Computed values

1. LaGa2AlS6 (C2/c, monoclinic): r²SCAN energy separation ΔE to the next valence band 0.19 eV
2. C13H13ClN2O (P-1, triclinic): r2SCAN+rVV10 energy separation ΔE to the next valence band 0.07 eV
3. Cs2RbAg3Sb2 (R-3m, rhombohedral): r2SCAN+rVV10 energy separation ΔE to the next valence band 0.12 eV
4. HgPSe2S (P-1, triclinic): r2SCAN+rVV10 energy separation ΔE to the next valence band 0.44 eV
5. Na3Y2RhO6 (C2/m, monoclinic): r²SCAN energy separation ΔE to the next valence band 0.01 eV
6. BaAg2Se2 (C2/c, monoclinic): r2SCAN+rVV10 energy separation ΔE to the next valence band 0.33 eV
7. Na2BeCl4 (Pnma, orthorhombic): r²SCAN energy separation ΔE to the next valence band 0.00 eV
8. BaYSe2F (P4/mmm, tetragonal): r2SCAN+rVV10 energy separation ΔE to the next valence band 1.23 eV
9. Pb3(SeO3)2Cl2 (C2/c, monoclinic): r²SCAN energy separation ΔE to the next valence band 0.17 eV
10. RbInH2 (Pnma, orthorhombic): r²SCAN energy separation ΔE to the next valence band 0.00 eV
11. C10H12O14Y2 (P-1, triclinic): r2SCAN+rVV10 energy separation ΔE to the next valence band 0.13 eV
12. Rb4CuAuAs2 (C2/m): r2SCAN+rVV10 energy separation ΔE to the next valence band 0.43 eV
13. C8H12Ag2N4O6S (C2/c, monoclinic): r2SCAN+rVV10 energy separation ΔE to the next valence band 0.00 eV
14. Na2HBO2 (Cmcm, orthorhombic): r²SCAN energy separation ΔE to the next valence band 0.14 eV
15. CsAuCl2 (R-3m, rhombohedral): r2SCAN+rVV10 energy separation ΔE to the next valence band 0.00 eV
16. Rb2CaGeI6 (Fm-3m, cubic): r2SCAN+rVV10 energy separation ΔE to the next valence band 0.00 eV
17. Y2MoSiO8 (I-4, tetragonal): r²SCAN energy separation ΔE to the next valence band 0.00 eV
18. RbKSiOSeS (P-1, triclinic): r2SCAN+rVV10 energy separation ΔE to the next valence band 0.12 eV
19. Na3As-type Li3P: r²SCAN energy separation ΔE to the next valence band 0.00 eV
20. Sr2Mg2P3 (C2/m, monoclinic): r²SCAN energy separation ΔE to the next valence band 0.49 eV
21. alpha-Ca(BH4)2 (Fddd, orthorhombic): r²SCAN energy separation ΔE to the next valence band 0.00 eV
22. K3Tb2SbTe6 (C2/m): r2SCAN+rVV10 energy separation ΔE to the next valence band 0.11 eV
23. K2PtCl3F (Amm2, orthorhombic): r2SCAN+rVV10 energy separation ΔE to the next valence band 0.15 eV
24. SrMgAsI (R-3m): r2SCAN+rVV10 energy separation ΔE to the next valence band 0.00 eV